formula	case	method	remark	indium-115 quadrupolar coupling C_Q [MHz]	electric field gradient asymmetry parameter
a-InGaZnO4 (cooling rate 270 K/ps)	In atom (bonded to 5 O; 3.35 Å from the defect) (the higher in coupling of 2 such) at an O vacancy holding one H (charge +1; as H on metal; the missing O was bonded to 1 In and 3 Zn; nearest metals Zn at 1.9 Å, Zn at 2.3 Å, In at 2.6 Å, Zn at 2.9 Å and Ga at 3.2 Å)	r2SCAN	such values missed their lab check, which had only other elements; a learned potential made the glass; includes a lasting rearrangement of the glass	294	0.29